Simulation summary

- LaKBr4 (space group P4/mmm): BEEF-vdW bulk modulus K 23 GPa
- AlZn2AgTe4 (space group I-42m): MACE-MPA-0 (machine-learned potential) bulk modulus K 41 GPa
- Sn3Ge5Se2Te6 (space group Cm): PET-OMat-S (machine-learned potential) bulk modulus K 29 GPa
- CsMgIrCl6 (space group P312): vdW-DF-cx bulk modulus K 23 GPa
- Al4Au2PtPdLa2 (space group Amm2): PET-OMat-S (machine-learned potential) bulk modulus K 96 GPa
- ordered Cd0.2Hg0.8S (space group I-4): DFT-r2SCAN bulk modulus K 59 GPa
- B2 TiRu (space group Pm-3m): DFT-PBEsol bulk modulus K 235 GPa
- B5PAs2Sb2 (space group I-4m2): DFT-r2SCAN bulk modulus K 128 GPa
- Al4InP4As (space group Imm2): GFN1-xTB (tight binding) bulk modulus K 69 GPa
- Rb2LiAuH6 (space group I4/mmm): DFT-r2SCAN bulk modulus K 15 GPa
- Al4CN2O (space group I-42m): DFT-PBEsol bulk modulus K 180 GPa
- Fe3C2 (space group Cmcm): SevenNet-l3i5 (machine-learned potential) bulk modulus K 283 GPa